First-principles data

compound  symmetry  functional  remark  formation energy from the elements [eV per atom]
Hf6Nb2MoIn3  Cmmm  optPBE-vdW  -  -0.1
monoclinic Ni6Au3Zn2Cu  C2/m  DFT-PBEsol  -  -0.1
monoclinic CsAuTe3  C2/c  DFT-r2SCAN  -  -0.5
tetragonal CaAg5Mg  I-4m2  DFT-r2SCAN  -  -0.2
orthorhombic Co6Zn3Sn2Pb  Immm  TM  doubtful: it includes the strain energy of another functional's geometry  0.0
tetragonal Y2VAsO8  I-4m2  revTPSS  doubtful: it includes the strain energy of another functional's geometry  -2.7
monoclinic Ta2WMoC2  Pm  DFT-PBEsol  -  -0.4
trigonal MgYAu2Zn2  P-3m1  r2SCAN+D3(BJ)-ATM+SOC  -  -0.6
tetragonal Ni6Ga4AlSn  I4/mmm  vdW-DF2  doubtful: it includes the strain energy of another functional's geometry  0.0
monoclinic Zn3HgS3Se  Pm  DFT-HSE06  -  -0.7
tetragonal La3Zn2Ga  P4/mmm  DFT-HSE06  -  -0.4
rhombohedral PdZrF6  R-3  DFT-r2SCAN  -  -2.9
monoclinic ordered ZrTe0.75Se0.25  C2  DFT-r2SCAN  -  -1.1
tetragonal Ti2RhNi  P4/mmm  DFT-r2SCAN  -  -0.6
monoclinic In2GeI4  C2/m  DFT (LDA)  doubtful: it includes the strain energy of another functional's geometry  -0.6
tetragonal ScTaP2  I41/amd  DFT (LDA)  doubtful: it includes the strain energy of another functional's geometry  -1.1
triclinic InPOS3  P1  DFT-PBEsol  -  -0.8
Pb2Cd2SSe3  R3m  DFT-PBEsol  -  -0.5
tetragonal Li2RaGeSe4  I-42m  LDA+SOC  doubtful: it includes the strain energy of another functional's geometry  -1.1
Mg2Zn2SSe3  P3m1  PBEsol+D3(BJ)  doubtful: it includes the strain energy of another functional's geometry  -0.9
cubic SrLa2O4  Fd-3m  DFT-PBEsol  -  -3.2
monoclinic In4HgSeTe2  P2/m  optPBE-vdW  doubtful: it includes the strain energy of another functional's geometry  -0.3
zincblende strontium monotelluride  -  RPA@r2SCAN  -  -1.7
monoclinic AuSbTe  C2/c  DFT-r2SCAN  -  -0.1
rhombohedral ordered InSe0.5S0.5  R3m  rev-vdW-DF2  -  -0.5
triclinic NiNbVO6  P1  DFT-r2SCAN  -  -2.3
orthorhombic BaAlIn2Ge  Imm2  DFT-PBEsol  -  -0.3
rhombohedral Ba2SrSc4O9  R-3m  DFT-HSE06  -  -3.3
Ba2AlTaO6  Fm-3m  rSCAN  -  -3.4
tetragonal Na3GaI4  I4/mmm  DFT-r2SCAN  -  -1.3
rhombohedral Ga3Al2P3Sb2  R3m  AM05  doubtful: it includes the strain energy of another functional's geometry  -0.2
trigonal RbHgAlF6  P312  WC  doubtful: it includes the strain energy of another functional's geometry  -2.7